Crystal & Case & Method & Remark & Result \\
\hline
scission of surface-bound HCOOH into surface-bound HCO and OH on Mo(321) predosed with I to 5.4 atoms/nm² & lateral cell area: 1.11 nm² & r2SCAN+rVV10//rev-vdW-DF2 & the same calculation in rev-vdW-DF2 missed its lab check on clean surfaces' barriers; the layer rearranges into a higher form than its reference, and a lower one may exist; any barrier to entering the layer is left out & ETS relative to the gas-phase reactant -0.41 eV \\
N2H4* → NH2NH* + H* on Ir(111) already carrying 2.9 × 10¹⁴ CH2CHCH2/cm² & lateral cell area: 1.03 nm² & rev-vdW-DF2 & this method missed its lab check on clean surfaces' barriers; any barrier to entering the layer is left out & ETS relative to the gas-phase reactant -0.47 eV \\
reaction AlH3(N(CH3)3)* → AlH2(N(CH3)3)* + H* on Al/Ir-terminated IrAl(110) precovered with 2.9 PF3 per nm² & lateral cell area: 1.02 nm² & optB88-vdW//rev-vdW-DF2 & the same calculation in rev-vdW-DF2 missed its lab check on clean surfaces' barriers & ETS relative to the gas-phase reactant -2.97 eV; ΔETS relative to the clean surface (gas-phase reference for both) 0.34 eV \\
SiF4* → SiF3* + F* on Si-terminated tetragonal WSi2(112) with 14.5 preadsorbed Si atoms/nm² & lateral cell area: 1.24 nm² & r2SCAN+rVV10//rev-vdW-DF2 & the same calculation in rev-vdW-DF2 missed its lab check on clean surfaces' barriers; the barrier may be far too high, as the path may not begin at the reactant's lowest pose; the search may have missed a lower arrangement of the layer; DFT didn't follow the whole path & ETS relative to the gas-phase reactant 0.46 eV; ΔETS relative to the clean surface (gas-phase reference for both) -0.24 eV \\
the reaction Cu(P(CH3)3)(acac)* → Cu(P(CH3)3)* + acac* on Al-terminated θ-CuAl2(001) precovered with 15.9 Al per nm² & 1.83 nm² cell, acac: acetylacetonate & rev-vdW-DF2 & this method missed its lab check on clean surfaces' barriers; the saddle has no imaginary mode on a rigid slab & ETS relative to the gas-phase reactant -2.77 eV \\
the reaction HCOOH* → HCO* + OH* on Ru(0001) precovered with 1.3 chd per nm² & 1.59 nm² cell, chd: 1,3-cyclohexadiene & rev-vdW-DF2 & this method missed its lab check on clean surfaces' barriers; the search may have missed a lower arrangement of the layer; any barrier to entering the layer is left out & ETS relative to the gas-phase reactant -0.61 eV \\
surface reaction Pt(CH2CHCH2)2* → Pt(CH2CHCH2)(CH2CHCH)* + H* over PtSi(011), Si-terminated, axes b < a < c, with a preadsorbed I density of 5.7 per nm² & lateral cell area: 1.58 nm² & r2SCAN+rVV10//rev-vdW-DF2 & the same calculation in rev-vdW-DF2 missed its lab check on clean surfaces' barriers; only an estimate, as no saddle converged & ETS relative to the gas-phase reactant 0.22 eV; ΔETS relative to the clean surface (gas-phase reference for both) 3.67 eV \\
reaction Si3H8* → SiH3SiHSiH3* + H* on Si-terminated C54-TiSi2(111) precovered with 3.9 (Cp) per nm² & lateral cell area: 1.82 nm² & rev-vdW-DF2 & this method missed its lab check on clean surfaces' barriers; the layer has a lower arrangement that the search missed; the surface itself rearranges; the layer rearranges into a higher form than its reference, and a lower one may exist; the barrier may be too low, as DFT didn't follow the whole path & ETS relative to the gas-phase reactant 1.63 eV \\
the reaction Al(C2H5)3* → Al(C2H5)2* + C2H5* on Al/Sc-terminated Al3Sc(111) precovered with 2.5 (MeCp) per nm² & 2.03 nm² cell & optB88-vdW//rev-vdW-DF2 & the same calculation in rev-vdW-DF2 missed its lab check on clean surfaces' barriers; the layer rearranges into a higher form than its reference, and a lower one may exist; may include a further rebuilding of the surface; any barrier to entering the layer is left out & ETS relative to the gas-phase reactant 0.12 eV \\
reaction Rh(hfac)(CO)2* → Rh(CO)2* + hfac* on Rh(111) precovered with 11.4 Al per nm² & 1.57 nm² cell, hfac: hexafluoroacetylacetonate & r2SCAN+rVV10//rev-vdW-DF2 & the same calculation in rev-vdW-DF2 missed its lab check on clean surfaces' barriers; the layer has a lower arrangement that the search missed; the surface itself rearranges; the search may have missed a lower arrangement of the layer; the slab's lower magnetic state isn't used & ETS relative to the gas-phase reactant -5.55 eV \\
elementary step Ta(CH3)3Cl2* → Ta(CH3)3Cl* + Cl* on the Si termination of TaSi2(10-12) at 17.7 nm⁻² Ta precoverage & lateral cell area: 1.53 nm² & r2SCAN+rVV10//rev-vdW-DF2 & the same calculation in rev-vdW-DF2 missed its lab check on clean surfaces' barriers; the layer has a lower arrangement that the search missed; the barrier may be far too high, as the path may not begin at the reactant's lowest pose; the surface itself rearranges & ETS relative to the gas-phase reactant -5.47 eV; ΔETS relative to the clean surface (gas-phase reference for both) -4.44 eV \\
the reaction SiF2I2* → SiF2I* + I* on Si-terminated ZrSi2(021) (axes c < a < b) & - & RPBE//rev-vdW-DF2 & the saddle has no imaginary mode on a rigid slab; the saddle is mainly another motion than the bond's breaking & ETS relative to the gas-phase reactant 0.45 eV \\
reaction SiHCl3* → SiHCl2* + Cl* on Si-terminated NbSi2(10-12) precovered with 3.9 CH3O per nm² & lateral cell area: 1.53 nm² & r2SCAN+rVV10//rev-vdW-DF2 & the same calculation in rev-vdW-DF2 missed its lab check on clean surfaces' barriers; the path may rise further; only an estimate, as no saddle converged & ETS relative to the gas-phase reactant -0.07 eV \\
reaction AlH(CH3)2* → Al(CH3)2* + H* on Al-terminated γ-TiAl(110) precovered with 8.8 Cl per nm² & lateral cell area: 1.37 nm² & rev-vdW-DF2 & this method missed its lab check on clean surfaces' barriers; the layer has a lower arrangement that the search missed; the surface itself rearranges; counts from the reactant's rearranged layer; the top may be too high, as its layer is in a higher form than the reactant's; the search may have missed a lower arrangement of the layer; may include a further rebuilding of the surface; the layer is metastable; any barrier to entering the layer is left out & ETS relative to the gas-phase reactant -0.88 eV \\
reaction Mo((CH3)3CN)2(N(CH3)2)2* → Mo((CH3)3CN)(N(CH3)2)2* + (CH3)3CN* on Si-terminated tetragonal MoSi2(112) precovered with 19.4 Mo per nm² & lateral cell area: 1.65 nm² & r2SCAN+rVV10//rev-vdW-DF2 & the same calculation in rev-vdW-DF2 missed its lab check on clean surfaces' barriers; only an estimate, as no saddle converged & ETS relative to the gas-phase reactant -6.56 eV \\
reaction Ru(dmbd)(CO)3* → Ru(CO)3* + dmbd* on Al-terminated RuAl(100) precovered with 6.2 CH3 per nm² & 1.61 nm² cell, dmbd: 2,3-dimethylbutadiene & RPBE//rev-vdW-DF2 & a lower path may have been missed; DFT didn't follow the whole path & ETS relative to the gas-phase reactant 2.96 eV \\